DFT results

Crystal & System & Method & Remark & Result \\
\hline
C-doped Σ9 (114)[1$\bar{1}$0] symmetric tilt grain boundary in bcc Mo & area per solute atom of 0.84 nm² & r2SCAN & only its sign was checked against measurements & Rice-Wang change in the work of separation per solute atom (negative if embrittling) (solute at its most stable site on either fracture surface) 0.34 eV; change in the work of separation per area (solute at its most stable site on either fracture surface) 0.06 J/m² \\
Ti solute at the Σ13 (31$\bar{4}$0)/[0001] symmetrical tilt grain boundary of hcp Ru & area per solute atom of 0.83 nm² & PBEsol & only its sign in r2SCAN was checked against measurements & Rice-Wang change in the work of separation per solute atom (negative if embrittling) (solute left where the cleavage finds it) 0.08 eV \\
H at the Σ13 (510) symmetric tilt grain boundary about [001] in fcc Cu & area per solute atom of 0.98 nm² & RPBE & only its sign in r2SCAN was checked against measurements & Rice-Wang change in the work of separation per solute atom (negative if embrittling) (solute left where the cleavage finds it) -0.31 eV \\
interstitial H at the Σ7 (321)[-111] symmetric tilt grain boundary in CsCl-type NiAl & area per solute atom of 0.92 nm² & r2SCAN & not checked against measurements & Rice-Wang change in the work of separation per solute atom (negative if embrittling) (solute at its most stable site on either fracture surface) -0.74 eV; change in the work of separation per area (solute at its most stable site on either fracture surface) -0.13 J/m²; free-surface segregation energy from an interstitial site in bulk NiAl (negative if bound) (solute at its most stable site on either fracture surface) -1.28 eV \\
Ti at the coincidence interface of Mo(110) with Ti-terminated TiN(111) & A = 0.98 nm² per solute, coincidence lattice of 14:13 surface meshes, azimuthal rotation 0.8°, TiN strained by 0.2% and -2.7% & RPBE & the same calculation in r2SCAN missed its lab check; an idealized interface, with no sites tried inside the TiN & Rice-Wang change in the work of separation per solute atom (negative if embrittling) (solute on the TiN fracture surface) 1.33 eV \\